Simulation summary

Formula  Case  Functional  Remark  Initial-state oxygen 1s core-electron binding energy minus its mean value in the film without defects [eV]  Defect-induced initial-state shift in the O 1s binding energy of the same atom [eV]
gallium zinc oxide (amorphous, 1 Ga per 5 Zn)  O atom (bonded to 1 Ga and 2 Zn; 2.64 Å from the defect) at interstitial H (charge -1; as H on metal; nearest metals Zn at 1.6 Å, Zn at 1.8 Å, Zn at 2.6 Å, Ga at 2.9 Å and Zn at 3.2 Å)  r²SCAN  not checked against measurements; a learned potential made the glass; usually not the lowest form at this charge; without the cell's charged background, about 0.2 eV higher per unit of positive charge; with the core hole its sign may differ  -0.58  -0.21